r2SCAN meta-GGA gives the (001) surface of Sr2AuGa7 in P4mm (ending in Ga over 2 Ga and Au and, on the other side, ending in Sr over Ga) an average surface formation energy of 1.01 J/m² and an average isotropic surface stress (positive = tensile) of 0.1 N/m.

r2SCAN meta-GGA gives the Al9CaNi(0001) surface in P63/mmc (top layer 3 Al, then 3 Al and, on the other side, top layer CaNiAl3, then 3 Al) an average surface formation energy of 1.15 J/m² and an average isotropic surface stress (positive = tensile) of 2.7 N/m.

r2SCAN meta-GGA predicts that the (010) surface of Na2In in C2221 (ending in 2 Na over 2 In and, on the other side, ending in 2 In over Na) has an average surface formation energy of 0.40 J/m² and an average isotropic surface stress (positive = tensile) of 0.0 N/m.

r2SCAN meta-GGA predicts that the barium tetragermanate(10-10) surface in P321 (top layer GeO2, then GeO2 and, on the other side, top layer 2 O, then BaGe2O) has an average surface formation energy of 1.32 J/m², a filled surface-state position with respect to the VB maximum of 1.31 eV, a lowest empty surface level below the bottom of the conduction band of 0.21 eV and an average isotropic surface stress (positive = tensile) of 0.8 N/m.

r2SCAN meta-GGA gives the Cu2HgS3SnTe(1 1 0) surface in Cm (top layer half a plane of Hg, then Te and, on the other side, top layer half a plane of Hg, then S) an average surface formation energy of 0.35 J/m² and an average isotropic surface stress (positive = tensile) of 0.2 N/m.

r2SCAN meta-GGA predicts that the IrLa2Rh3(01-12) surface in R-3m (top layer half a plane of La, then 2 Rh and, on the other side, top layer half a plane of La, then RhIr) has an average surface formation energy of 1.63 J/m² and an average isotropic surface stress (positive = tensile) of 1.9 N/m.

r2SCAN meta-GGA predicts that the CaGe2IrMn(1 0 1) surface in I-4m2 (top layer Mn, then Ge and, on the other side, top layer Ca, then Ir) has an average surface formation energy of 1.28 J/m² and an average isotropic surface stress (positive = tensile) of 0.5 N/m.

r2SCAN meta-GGA predicts that the (110) surface of C15 CaAl2 in Fd-3m (ending in CaAl over Al and, on the other side, ending in Al over CaAl) has an average surface formation energy of 1.12 J/m² and an average isotropic surface stress (positive = tensile) of 0.4 N/m.

r2SCAN meta-GGA gives the (100) surface of Sc2Ir5SiB2 in P4/mbm (ending in B over Ir and, on the other side, ending in Sc over Ir) an average surface formation energy of 2.53 J/m² and an average isotropic surface stress (positive = tensile) of 3.3 N/m.

r2SCAN meta-GGA predicts that the (100) surface of Ti3Mn2Cu in P4/mmm (ending in 3 Ti over Mn2Cu and, on the other side, ending in Mn2Cu over 3 Ti) has an average surface formation energy of 1.84 J/m² and an average isotropic surface stress (positive = tensile) of 2.2 N/m.

r2SCAN+rVV10 predicts that the ordered AgGaTe0.5Se1.5(0 0 1) surface in C2 (top layer Ag, then Te and, on the other side, top layer Se, then Ga) has an average surface formation energy of 0.45 J/m² and an average isotropic surface stress (positive = tensile) of 0.3 N/m.

r2SCAN meta-GGA predicts that the (100) surface of Sr3MoN4 in C2/c (ending in N over N and Sr) has an average surface formation energy of 0.94 J/m², a filled surface-state position with respect to the VB maximum of 0.47 eV, a lowest empty surface level below the bottom of the conduction band of 0.50 eV and an average isotropic surface stress (positive = tensile) of -0.4 N/m.